## ScGa3O6 (Cm)
PBEsol results
mass density: 5.491 g cm⁻³
mean NN distance: 1.922 Å
cell length a: 11.14 Å
cell parameter along the b axis: 3.053 Å
unit-cell edge length c: 6.470 Å
lattice angle β of the conventional cell: 105.8 °